First-principles data

formula; space group; system; method; remark; calculated direct gap Eg,dir [eV]
GaAl2As3; P3m1, #156; (11-20) surface plane, 6.0 Å thick film; r2SCAN; -; 0.802
GaAlBAs3; P3m1, #156; -; HSE06@PBE; -; 0.999
AgO4I; I-42m; -; PBE; doubtful; 0.942
CaPbF4; P21/m, #11; -; HSE06@PBE; -; 6.476